When a free-standing (110) slab of polar orthorhombic (Pca21) ZrO2 with 5 cation layers (polar axis: c, adsorbates: none) is calculated with r²SCAN+rVV10 (remark: not checked against measurements), the diagonal component of the surface stress tensor along the 5.08 Å cell edge (tension positive) is -1.65 N/m, the transverse surface stress (90° to the 5.08 Å cell axis, tensile > 0) is 3.34 N/m and the absolute in-plane shear surface stress parallel to the 5.08 Å cell edge is 0.69 N/m.